[HSE06@PBE] AsNbO4 (space group #31), +2.4% uniaxial strain along [001], other dimensions held: computed bandgap = 4.1 eV
[vdW-DF-cx] AlCuCoTi (space group #99): computed bandgap = 0.0 eV
[LDA] Si4C3Ge (space group #38), -1% uniaxial strain along [001]: N(E) within ~0.2 eV of E_F = 0.097 states/eV per atom
[LDA] SnGe3 (space group P3m1), +1.2% uniaxial strain along [0001]: computed bandgap = 0.0 eV
[r²SCAN] monoclinic HfO2: electron effective mass = 1.35 m₀
[PBE+D3(BJ)] wurtzite CuCl (space group #186) (remark: doubtful: the result may have an error that comes from the set-up or the analysis): elastic modulus C44 = 8.12 GPa, ν_H = 0.411, polycrystalline longitudinal sound velocity = 3.620 km/s, transverse acoustic velocity v_T in polycrystalline form = 1.408 km/s, Debye temperature Θ_D from the average sound velocity = 178.1 K; vs experiment: CuCl (sphalerite, F-43m): Debye temperature = 240 K (300 K); CuCl (zincblende, F-43m): Poisson's ratio = 0.396 (Hill average from single-crystal stiffnesses, ultrasonic pulse), longitudinal speed of sound = 3.512 km/s (Hill average from single-crystal stiffnesses, ultrasonic pulse), transverse speed of sound = 1.456 km/s (Hill average from single-crystal stiffnesses, ultrasonic pulse)
[PBEsol] AlTaO4 (space group P-4m2), at 4 GPa: computed smallest valence-to-conduction band gap at the same k-point = 3.045 eV
[r²SCAN] HgP4 (space group #14): volume = 22 A^3/atom
[PBE] NbCrN (space group P4/nmm), -1.5% biaxial strain in the (001) plane, other dimensions held: N(E) within ~0.2 eV of E_F = 0.352 states/eV per atom, strain energy = 12.66 meV atom⁻¹, mean in-plane stress σ_∥ (positive = tensile) = -12.61 GPa
[PBE] Pt3TiSi4 (space group #6), +1.5% biaxial strain in the (001) plane: strain energy = 4.685 meV atom⁻¹, mean in-plane stress σ_∥ (positive = tensile) = 3.110 GPa
[PBE+D3(BJ)] GaIn3Se4 (space group #156), -2% biaxial strain in the (0001) plane: hole effective mass (harmonic mean over directions) = 0.205 m₀, strain energy = 6.170 meV atom⁻¹, mean in-plane stress σ_∥ (positive = tensile) = -1.778 GPa
[GFN1-xTB (tight binding)] SnSi5C6 (space group #156): hole effective mass (harmonic mean over directions) = 1.193 m₀, isotropic shear modulus μ (Hill approximation) = 124.3 GPa, E_Hill = 309.1 GPa, elastic modulus C11 = 397.9 GPa, elastic modulus C12 = 129.0 GPa